Computed values

Formula & Symmetry & Functional & Bulk modulus [GPa] \\
\hline
DyIr3B2 & No. 191 & DFT (r2SCAN) & 266 \\
AsC$_2$Ti$_4$ & Cmcm, #63 & DFT (r2SCAN) & 189 \\
Ba2LaFeO6 & Fm-3m & r2SCAN+U & 131 \\
Ni$_3$S$_3$Zr & R$\bar{3}$, #148 & DFT (r2SCAN) & 127 \\
C$_{14}$H$_{10}$Br$_2$Cu$_2$N$_4$ & C2/c, #15 & r2SCAN+rVV10 & 13 \\
Hf$_3$Mn$_8$Sc & Cm, #8 & DFT (r2SCAN) & 79 \\
C12H15NO4 & P-1 & r2SCAN+rVV10 & 11 \\
CuIn$_8$Sr$_2$ & P4/mmm, #123 & DFT (r2SCAN) & 43 \\
Al$_{10}$Co$_2$La & Cmcm, #63 & DFT (r2SCAN) & 112 \\
Mn$_2$O$_9$Sr$_3$W & P$\bar{3}$m1, #164 & r2SCAN+U & 159 \\
Dy2W3O12 & C2/c & DFT (r2SCAN) & 82 \\
TaW8Mo3 & C2/m & DFT (r2SCAN) & 298 \\